DFT results

[PBEsol] CaY2Te3 in Immm, (010) surface, 12.2 Å film: electron work function = 3.05 eV
[PBEsol] CsRu2As2 in I4/mmm, (101) surface, 11.6 Å film: electron work function = 3.98 eV
[r2SCAN+SOC] MoTa in C2/m, (100)-oriented surface, 15.9 Å film: electron work function = 3.92 eV
[r2SCAN+D3(BJ)] W3TiN4 in Imm2, (100)-oriented surface, 7.1 Å film: electron work function = 4.61 eV